HCrO2 (Pm), neutral Cr vacancy, 32-atom cell / PBE+U / calculated largest spacing between adjacent energy levels near the Fermi level: 1.608 eV / calculated gap between the highest occupied and lowest unoccupied levels: 0.116 eV; vs lab value: HCrO2 (phase not stated): optical gap = 3.0 eV (n-type inner layer of passive film on Cr, pH 8.5 buffer, photocurrent spectroscopy)